Simulation summary

* MgCd2Se2S in Cmc2_1, orthorhombic: r2SCAN+rVV10 average Bader volume of Mg 6.6 Å3, average Bader volume of Cd 21.4 Å3, average Bader volume of Se 36.7 Å3, average Bader volume of S 35.2 Å3
* In4As3P in P-43m: r2SCAN+rVV10 average Bader volume of In 22.9 Å3, average Bader volume of As 32.5 Å3, average Bader volume of P 30.4 Å3